GaIr5Zr2 (Pbam, No. 55)
functional: DFT (r2SCAN)
4p orbital population per Ga atom (occupied states): 2.4
occupied Ga 4p band centre relative to E_F: -3.93 eV

YSGG (YSGG)
functional: DFT (r2SCAN)
4p orbital population per Ga atom (occupied states): 0.8
mean energy of the filled gallium 4p states measured from the valence band edge: -2.92 eV
2p orbital population per O atom (occupied states): 5.0
mean energy of the filled oxygen 2p states measured from the valence band edge: -1.71 eV

BrCuLaNb2O7 (P4/mmm, No. 123)
functional: r2SCAN+U
4d orbital population per Nb atom (occupied states): 2.5
mean energy of the filled niobium 4d states measured from the valence band edge: -4.84 eV
2p orbital population per O atom (occupied states): 4.8
mean energy of the filled oxygen 2p states measured from the valence band edge: -3.40 eV
4p orbital population per Br atom (occupied states): 5.5
mean energy of the filled bromine 4p states measured from the valence band edge: -1.47 eV

Ag2NiSc6 (Amm2, No. 38)
functional: DFT (r2SCAN)
3d orbital population per Sc atom (occupied states): 1.8
occupied Sc 3d band centre relative to E_F: -1.26 eV
3d orbital population per Ni atom (occupied states): 8.8
occupied Ni 3d band centre relative to E_F: -2.41 eV
4d orbital population per Ag atom (occupied states): 9.7
occupied Ag 4d band centre relative to E_F: -5.26 eV

Al8Ba3Y (R3m, No. 160)
functional: DFT (r2SCAN)
5p orbital population per Ba atom (occupied states): 5.9
occupied Ba 5p band centre relative to E_F: -13.49 eV
4d orbital population per Y atom (occupied states): 2.1
occupied Y 4d band centre relative to E_F: -1.80 eV
3p orbital population per Al atom (occupied states): 2.4
occupied Al 3p band centre relative to E_F: -2.54 eV

BaGa4Pt3 (P4/mmm, No. 123)
functional: DFT (r2SCAN)
5p orbital population per Ba atom (occupied states): 5.9
occupied Ba 5p band centre relative to E_F: -13.23 eV
5d orbital population per Pt atom (occupied states): 9.1
occupied Pt 5d band centre relative to E_F: -3.50 eV
4s orbital population per Ga atom (occupied states): 1.2
occupied Ga 4s band centre relative to E_F: -6.59 eV

BCuO5Sb (C2/c, No. 15)
functional: r2SCAN+U
2p orbital population per B atom (occupied states): 1.0
mean energy of the filled boron 2p states measured from the valence band edge: -5.13 eV
2p orbital population per O atom (occupied states): 5.0
mean energy of the filled oxygen 2p states measured from the valence band edge: -2.89 eV

B6IrMg2 (Pbam, No. 55)
functional: DFT (r2SCAN)
5d orbital population per Ir atom (occupied states): 7.7
occupied Ir 5d band centre relative to E_F: -4.41 eV
2p orbital population per B atom (occupied states): 2.8
occupied B 2p band centre relative to E_F: -4.75 eV

W3O8 (Pbam)
functional: r2SCAN+U
5d orbital population per W atom (occupied states): 3.2
occupied W 5d band centre relative to E_F: -6.15 eV
2p orbital population per O atom (occupied states): 4.8
occupied O 2p band centre relative to E_F: -5.41 eV

K4MnMo4O15 (P-3, No. 147)
functional: r2SCAN+U
3p orbital population per K atom (occupied states): 6.0
mean energy of the filled potassium 3p states measured from the valence band edge: -11.87 eV
3d orbital population per Mn atom (occupied states): 5.1
mean energy of the filled manganese 3d states measured from the valence band edge: -1.88 eV
4d orbital population per Mo atom (occupied states): 3.4
mean energy of the filled molybdenum 4d states measured from the valence band edge: -4.54 eV

AgCaSb (P63mc, No. 186)
functional: r2SCAN+rVV10
4d orbital population per Ag atom (occupied states): 9.9
mean energy of the filled silver 4d states measured from the valence band edge: -5.55 eV
5s orbital population per Sb atom (occupied states): 1.7
mean energy of the filled antimony 5s states measured from the valence band edge: -10.00 eV
5p orbital population per Sb atom (occupied states): 4.6
mean energy of the filled antimony 5p states measured from the valence band edge: -2.96 eV

Ta5VC6 (C2/m)
functional: DFT (r2SCAN)
5d orbital population per Ta atom (occupied states): 3.7
3d orbital population per V atom (occupied states): 3.7
occupied V 3d band centre relative to E_F: -2.98 eV
2p orbital population per C atom (occupied states): 3.4
occupied C 2p band centre relative to E_F: -4.81 eV

CsBi(CO3)2 (C2/c)
functional: DFT (r2SCAN)
5p orbital population per Cs atom (occupied states): 6.0
mean energy of the filled cesium 5p states measured from the valence band edge: -6.02 eV
6s orbital population per Bi atom (occupied states): 1.9
mean energy of the filled bismuth 6s states measured from the valence band edge: -8.18 eV
6p orbital population per Bi atom (occupied states): 1.2
mean energy of the filled bismuth 6p states measured from the valence band edge: -4.14 eV

Hf8RuTe6 (Pmmn, No. 59)
functional: DFT (r2SCAN)
5p orbital population per Te atom (occupied states): 4.3
occupied Te 5p band centre relative to E_F: -3.91 eV

(NH4)2CrCl5·H2O (Pnma, No. 62)
functional: r2SCAN+U+rVV10
2p orbital population per O atom (occupied states): 5.0
mean energy of the filled oxygen 2p states measured from the valence band edge: -5.32 eV
3p orbital population per Cl atom (occupied states): 5.6
mean energy of the filled chlorine 3p states measured from the valence band edge: -1.54 eV

CuNiSn4Sr2 (Amm2, No. 38)
functional: DFT (r2SCAN)
3d orbital population per Ni atom (occupied states): 9.0
occupied Ni 3d band centre relative to E_F: -1.69 eV
3d orbital population per Cu atom (occupied states): 9.8
occupied Cu 3d band centre relative to E_F: -3.26 eV
5s orbital population per Sn atom (occupied states): 1.5
occupied Sn 5s band centre relative to E_F: -7.43 eV

Au2SbF8 (C2/m)
functional: r2SCAN+rVV10
5d orbital population per Au atom (occupied states): 9.3
occupied Au 5d band centre relative to E_F: -2.91 eV
5s orbital population per Sb atom (occupied states): 0.6
occupied Sb 5s band centre relative to E_F: -10.05 eV
5p orbital population per Sb atom (occupied states): 0.8
occupied Sb 5p band centre relative to E_F: -6.65 eV

Ba8In2Pt (C2/m, No. 12)
functional: DFT (r2SCAN)
5p orbital population per In atom (occupied states): 3.6
occupied In 5p band centre relative to E_F: -0.81 eV

O6PbRaTiZr (P4mm, No. 99)
functional: DFT (r2SCAN)
6s orbital population per Pb atom (occupied states): 1.8
mean energy of the filled lead 6s states measured from the valence band edge: -6.01 eV
6p orbital population per Pb atom (occupied states): 0.9
mean energy of the filled lead 6p states measured from the valence band edge: -3.30 eV
4d orbital population per Zr atom (occupied states): 1.9
mean energy of the filled zirconium 4d states measured from the valence band edge: -3.03 eV

C2H8AuBrN4S2 (C2/c)
functional: r2SCAN+rVV10
5d orbital population per Au atom (occupied states): 9.6
mean energy of the filled gold 5d states measured from the valence band edge: -2.90 eV
2p orbital population per C atom (occupied states): 1.9
mean energy of the filled carbon 2p states measured from the valence band edge: -6.81 eV
2p orbital population per N atom (occupied states): 4.1
mean energy of the filled nitrogen 2p states measured from the valence band edge: -6.62 eV

C10H12AgF3N2O2 (P-1)
functional: r2SCAN+rVV10
4d orbital population per Ag atom (occupied states): 9.9
mean energy of the filled silver 4d states measured from the valence band edge: -1.60 eV
2p orbital population per C atom (occupied states): 2.6
mean energy of the filled carbon 2p states measured from the valence band edge: -5.60 eV
2p orbital population per O atom (occupied states): 4.7
mean energy of the filled oxygen 2p states measured from the valence band edge: -3.46 eV

RhS2Te (R-3m, No. 166)
functional: DFT (r2SCAN)
3p orbital population per S atom (occupied states): 4.4
occupied S 3p band centre relative to E_F: -4.36 eV

AlIn2Mg3 (Cmmm, No. 65)
functional: DFT (r2SCAN)
5s orbital population per In atom (occupied states): 1.4
occupied In 5s band centre relative to E_F: -5.55 eV
5p orbital population per In atom (occupied states): 2.8
occupied In 5p band centre relative to E_F: -3.07 eV
3p orbital population per Al atom (occupied states): 2.8
occupied Al 3p band centre relative to E_F: -3.04 eV

LaPd5Si2Y (P4/mmm, No. 123)
functional: DFT (r2SCAN)
4d orbital population per Pd atom (occupied states): 9.3
occupied Pd 4d band centre relative to E_F: -3.49 eV
3p orbital population per Si atom (occupied states): 3.0
occupied Si 3p band centre relative to E_F: -3.66 eV